r²SCAN gives the (100) surface of KBaAsO4 (space group Pnma) (ending in Ba (out of BaO) over O (out of BaO), K, O, 2 O, As, As, 2 O, O, K, BaO, BaO and K) a shift of the outer Ba atoms toward the vacuum, relative to the slab midplane of -0.15 Å.

r²SCAN gives a (10-12)-oriented surface of BaZnSn (space group P6_3/mmc) (terminated by ZnSn over 2 Ba) a shift of the outer Zn atoms toward the vacuum, relative to the slab midplane of -0.39 Å and a shift of the outer Sn atoms toward the vacuum, relative to the slab midplane of -0.12 Å.

r²SCAN predicts that a (110)-oriented surface of TmPdGa2 (space group Cmcm) (terminated by Tm over Pd) has a shift of the outer Tm atoms toward the vacuum, relative to the slab midplane of -0.28 Å.

r²SCAN predicts that a (100)-oriented surface of Ho3CrB7 (space group Cmcm) (terminated by Ho3CrB7 over Ho3CrB7) has a shift of the outer Ho atoms toward the vacuum, relative to the slab midplane of 0.16 Å and a shift of the outer Cr atoms toward the vacuum, relative to the slab midplane of 0.03 Å.

r²SCAN gives a (001)-oriented surface of Hf4NbC4 (space group I4/m) (terminated by Hf4NbC4 over Hf4NbC4) a shift of the outer Hf atoms toward the vacuum, relative to the slab midplane of -0.08 Å, a shift of the outer C atoms toward the vacuum, relative to the slab midplane of 0.04 Å and a shift of the outer Nb atoms toward the vacuum, relative to the slab midplane of -0.14 Å.

r²SCAN gives a (10-11)-oriented surface of Ti3Ni4 (space group R-3) (terminated by half a plane of Ni over Ni and Ti) a shift of the outer Ni atoms toward the vacuum, relative to the slab midplane of -0.43 Å.

r²SCAN gives a (10-10)-oriented surface of La3CoInS7 (space group P6_3) (terminated by half a plane of Co over S) a shift of the outer Co atoms toward the vacuum, relative to the slab midplane of -0.80 Å.

r²SCAN predicts that a (11-22)-oriented surface of Zr5Sn3Se (space group P6_3/mcm) (terminated by Sn over 2 Zr) has a shift of the outer Sn atoms toward the vacuum, relative to the slab midplane of -0.10 Å.

r²SCAN gives a (100)-oriented surface of Y2Al (space group Pnma) (terminated by Y over Y and Al) a shift of the outer Y atoms toward the vacuum, relative to the slab midplane of -0.17 Å.

r²SCAN predicts that the (130) surface of Zr3PbO (space group Cmcm) (ending in Pb over 3 Zr) has a shift of the outer Pb atoms toward the vacuum, relative to the slab midplane of 0.25 Å.

r2SCAN+rVV10 gives the (011) surface of Ba3GaS4Br (space group Pnma) (ending in Br over Ba) a shift of the outer Br atoms toward the vacuum, relative to the slab midplane of 0.10 Å.

r²SCAN predicts that the (111) surface of ScNi2 (space group Fd-3m) (ending in half a plane of Ni over Sc) has a shift of the outer Ni atoms toward the vacuum, relative to the slab midplane of -0.12 Å.

r²SCAN predicts that a (0001)-oriented surface of D019 Fe3Ga (terminated by Fe3Ga over Fe3Ga) has a shift of the outer Fe atoms toward the vacuum, relative to the slab midplane of -0.06 Å and a shift of the outer Ga atoms toward the vacuum, relative to the slab midplane of 0.24 Å.

r2SCAN+rVV10 gives a (10-2)-oriented surface of Bi3SbTe6 (space group P2_1/m) (terminated by Te over Te and SbTe2) a shift of the outer Te atoms toward the vacuum, relative to the slab midplane of 0.15 Å.

r²SCAN predicts that a (101)-oriented surface of NdFe2Si2 (space group I4/mmm) (terminated by half a plane of Nd over Fe) has a shift of the outer Nd atoms toward the vacuum, relative to the slab midplane of -0.20 Å.

r²SCAN gives a (10-10)-oriented surface of GdH3 (space group P6_3/mmc) (terminated by half a plane of H over GdH2) a shift of the outer H atoms toward the vacuum, relative to the slab midplane of 0.03 Å.

r²SCAN predicts that the (010) surface of Ba2Ta2O7 (space group Cmcm) (ending in 2 O over Ba) has a shift of the outer O atoms toward the vacuum, relative to the slab midplane of -0.03 Å.

r²SCAN gives the (10-12) surface of MgSiTeO6 (space group P-31c) (ending in 2 O over O) a shift of the outer O atoms toward the vacuum, relative to the slab midplane of -0.03 Å.

r²SCAN predicts that the (120) surface of KGeON (space group Pca21) (ending in K (out of KGe) over O, N, Ge (out of KGe) and K) has a shift of the outer K atoms toward the vacuum, relative to the slab midplane of -0.06 Å.

r2SCAN+rVV10 predicts that the (103) surface of Cu(IO3)2 (space group P21/m) (ending in I over IO3 (out of Cu2I2O6), 2 O, I, O (out of 3 O), Cu2IO3 (out of Cu2I2O6), 2 O, O and I) has a shift of the outer I atoms toward the vacuum, relative to the slab midplane of -0.37 Å.

r²SCAN predicts that a (120)-oriented surface of NaMoSbO5 (space group P2_1/c) (terminated by O over O, Mo, Na, O, O and SbO) has a shift of the outer O atoms toward the vacuum, relative to the slab midplane of -0.27 Å.

r²SCAN predicts that a (12-2)-oriented surface of SrAg2BiF8 (space group P-1) (terminated by SrAg2BiF8 over SrAg2BiF8) has a shift of the outer Sr atoms toward the vacuum, relative to the slab midplane of -0.14 Å and a shift of the outer Bi atoms toward the vacuum, relative to the slab midplane of -0.11 Å.

r²SCAN predicts that a (0001)-oriented surface of Ag6VF12 (space group R-3) (terminated by 3 F over 3 F and 3 Ag) has a shift of the outer F atoms toward the vacuum, relative to the slab midplane of -0.04 Å.

r²SCAN predicts that the (010) surface of NaPr2IrO6 (space group P21/c) (ending in O over O) has a shift of the outer O atoms toward the vacuum, relative to the slab midplane of -0.17 Å.

r2SCAN+rVV10 gives the (0001) surface of SrAgBi (space group P63/mmc) (ending in half a plane of Sr over AgBi) a shift of the outer Sr atoms toward the vacuum, relative to the slab midplane of -0.44 Å.

r²SCAN predicts that a (010)-oriented surface of BaCaGaF7 (space group P2/c) (terminated by half a plane of F over 2 F) has a shift of the outer F atoms toward the vacuum, relative to the slab midplane of -0.09 Å.

r²SCAN gives a (10-11)-oriented surface of TiTaC2 (space group R-3m) (terminated by half a plane of Ti over C) a shift of the outer Ti atoms toward the vacuum, relative to the slab midplane of -0.20 Å.

r2SCAN+U gives a (110)-oriented surface of K2Fe(SO4)F3 (space group Pbcn) (terminated by half a plane of O over K) a shift of the outer O atoms toward the vacuum, relative to the slab midplane of 0.05 Å.

r2SCAN+rVV10 gives a (001)-oriented surface of ZnIn2SnAs4 (space group I-42m) (terminated by half a plane of In over 2 As) a shift of the outer In atoms toward the vacuum, relative to the slab midplane of -1.19 Å.

r²SCAN predicts that a (001)-oriented surface of Pt2CuZn (space group I4/mmm) (terminated by half a plane of CuZn over 2 Pt) has a shift of the outer Cu atoms toward the vacuum, relative to the slab midplane of -0.25 Å and a shift of the outer Zn atoms toward the vacuum, relative to the slab midplane of -0.30 Å.

r²SCAN gives a (100)-oriented surface of YAgSb2 (space group P4/nmm) (terminated by YAgSb2 over YAgSb2) a shift of the outer Y atoms toward the vacuum, relative to the slab midplane of -0.38 Å, a shift of the outer Ag atoms toward the vacuum, relative to the slab midplane of -0.34 Å and a shift of the outer Sb atoms toward the vacuum, relative to the slab midplane of 0.21 Å.

r²SCAN predicts that a (0001)-oriented surface of Ti6N (space group P-31m) (terminated by 3 Ti over N) has a shift of the outer Ti atoms toward the vacuum, relative to the slab midplane of -0.05 Å.